Computed values

* a-SiO2 surface at a coverage of 4.1 F nm⁻², etch step (*O)SiF3 + HF(g) + H2O(g) → *OH + H2O(g) + SiF4(g) (HF breaking the last Si-O back bond, with H2O as the proton's relay; once the site has reacted with 2 HF), Si site, reactant r(Si-F) = 1.56, 1.57, 1.57 Å and r(Si-O) = 1.60 Å, rupture of the 1.60 Å bond, A_cell = 1.45 nm²: r²SCAN+rVV10 (remark: one edge is a state of the slab's back; one patch of a glass that a learned potential made; one site of one small amorphous model; the surface is metastable, as it has a lower form) highest occupied level of the slab (before the step, relative to vacuum) -8.70 eV, lowest unoccupied level of the slab (before the step, relative to vacuum) -2.14 eV, highest occupied level of the slab (after the step, with any gaseous product gone, relative to vacuum) -8.74 eV, lowest unoccupied level of the slab (after the step, with any gaseous product gone, relative to vacuum) -2.34 eV
* hydroxylated (-111)-oriented monoclinic HfO2 surface with 2.3 × 10¹⁴ terminal and 2.3 × 10¹⁴ bridging OH per cm², band of the O-H stretch of hydrogen-bonded OH bonded to two Hf (the lower in wavenumber of 2 such; one mode per cell) at the reacting site after the step O-H* + O-Hf(OH)3* → (O)2Hf(OH)2* + H2O (earlier: HfCl4 binds at O-H and loses Cl as HCl, then H2O replaces the grafted group's Cl with OH, releasing HCl (three times)), 1.3 nm² surface cell: r²SCAN+rVV10 (remark: such values missed their lab check in r2SCAN+rVV10; the product may have lower forms) harmonic wavenumber 3121 cm-1, harmonic wavenumber with D in place of H 2276 cm-1
* reaction SiH(CH3)3* → SiH(CH3)2* + CH3* on Ir(111) precovered with 2.5 Me-amd per nm², 1.61 nm² cell, Me-amd: N,N'-dimethylacetamidinate: harmonic transition-state theory on r²SCAN+rVV10//rev-vdW-DF2 (remark: the same calculation in rev-vdW-DF2 missed its lab check on clean surfaces' barriers; may be too fast, as any rise to the separated fragments isn't counted) log10 of the forward rate constant in s⁻¹ (200 °C) -8.4, log10 of the forward rate constant in s⁻¹ (300 °C) -5.0, log10 of the forward rate constant in s⁻¹ (400 °C) -2.6, log10 of the reaction probability per collision from the gas (300 °C, if the layer doesn't block it) -16.0
* diamond(111) fully terminated by H, one per top-layer C atom, etch step (*C)3CH + O(g) → (*C)3C• + OH(g) (O• taking H), 0.88 nm² supercell: RPBE//r²SCAN+rVV10 (remark: not checked against measurements; other bonds change too) reaction energy (from the separated reactants to the separated products) -0.40 eV, reaction energy (from the separated reactants to the adsorbed products, before desorption) -4.09 eV, desorption energy of the gaseous product 3.69 eV
* 4H-SiC(0001):OH, with a 1:1 ratio of OH to top-layer Si atoms, ordered monolayer of the silanetriol C11H26O4Si (O-H* + R-Si(OH)3 → O-Si(OH)2R* + H2O, R = 11-hydroxyundecyl), 4.88 molecules/nm², 2 per cell: r²SCAN+rVV10 on rev-vdW-DF2 geometries (remark: this kind of calculation missed its lab check; on the hexagonally stacked one of this polytype's two terraces; such changes were mostly too negative; the silanes aren't cross-linked; the uncoated slab has two close forms, which differ in work function) change in work function on coating (the step in the vacuum level, with no band bending) 1.72 eV
* baddeleyite (ZrO2), pair made of a F interstitial defect and Nb incorporated on the Zr sublattice, charge 0, atom: F with 4 Zr at 2.15 to 2.74 Å and 7 O at 2.30 to 2.73 Å, part of the defect: HSE06 ΔSCF on r²SCAN geometries (remark: such values missed their lab check, which had only other elements) core-level F 1s binding-energy shift (relative to F on O's site at charge +1) -2.05 eV
* cubic BN (F-43m) with C on 3.12% of the N sites (2.7×10²¹ cm⁻³), periodic array of neutral dopants, at the undoped r2SCAN lattice, site symmetry -43m, no spin-orbit coupling: HSE06 on r²SCAN geometries (remark: this method missed its lab check; another form is close in energy, and other methods may prefer it) computed change in the band gap (undoped host with as many holes in jellium) -0.022 eV, optical effective mass (undoped host with as many holes in jellium) 0.692 m_e, unscreened plasma energy (undoped host with as many holes in jellium) 2.30 eV
* Ru(10-10) with 1.1 Cl/nm² on the terrace, etch step *RuO2Cl + *Cl → RuO2Cl2(g) (the Ru is an adatom, and takes Cl from the terrace), 0.92 nm² supercell: RPBE//r²SCAN+rVV10 (remark: not checked against measurements; its electronic state is in doubt; r2SCAN+rVV10's magnetism here may be an artefact) reaction energy (to the separated products) 5.73 eV, reaction energy (to the adsorbed products, before desorption) 0.52 eV, desorption energy of the gaseous product 5.22 eV, reaction energy (to the adsorbed product in its lowest form found) 0.51 eV, desorption energy of the gaseous product (from its lowest adsorbed form found) 5.23 eV
* amorphous 1:4:1 indium-gallium-zinc oxide, O atom (of a hydroxyl; neighbours Ga at 1.96 Å (which has 6 O), Zn at 2.01 Å (4 O), Ga at 2.13 Å (5 O); H at 0.983 Å; 0.98 Å from the defect) at interstitial H (charge -1; as a hydroxyl; nearest metals Zn at 2.4 Å, Ga at 2.4 Å, Ga at 2.4 Å, Ga at 2.5 Å and Ga at 2.7 Å): HSE06 on r²SCAN geometries (remark: such values missed their lab check; a learned potential made the glass; metals trap two of the electrons, and in HSE06 such forms are almost never as stable as charge +1; includes a lasting rearrangement of the glass) quadrupole coupling C_Q of ¹⁷O -4.54 MHz, field-gradient asymmetry η 0.05
* hydrogen-passivated Si(100)-2×1 surface with one H bonded to each dimer Si atom, reaction Si-H* + Zr(NEtMe)4 → Si-NEtMe* + ZrH(NEtMe)3 (ligand's swap with surface hydrogen), cell area 1.18 nm²: r²SCAN+rVV10 (remark: crowded by its periodic images; the saddle covers only part of the step) change in the cell's outward dipole (at the transition state, from the surface before the step) 0.46 e Å, Hirshfeld charge of the reacting Si atom (at the transition state) 0.10 e, Hirshfeld charge of the reacting H atom (at the transition state) -0.10 e, Hirshfeld charge of the reacting Zr atom (at the transition state) 0.90 e, Hirshfeld charge of the reacting N atom (at the transition state) -0.23 e
* Si–H bond cleavage in SiH2(OH)-H by HF in aqueous solution, explicit solvation by 3 further H2O, 1 mol dm⁻³ etchant, by an associative mechanism: ωB97M-V/C-PCM//B3LYP-D4 (remark: this method missed its lab check; the change with temperature is unreliable) log10 of the Eyring rate per bond in s⁻¹ (80 °C, 1 mol/L of etchant) 1.6
* zinc-blende ZnSe in F-43m, Li on Zn's site next to a vacancy of Zn, charge -1, Cs symmetry, atom: the defect's Li, with 3 Se as neighbours: r²SCAN on-site force constant (stiffest axis, with all other atoms held) 4.25 eV/Å², on-site force constant (middle axis, with all other atoms held) 3.20 eV/Å², on-site force constant (softest axis, with all other atoms held) 1.01 eV/Å²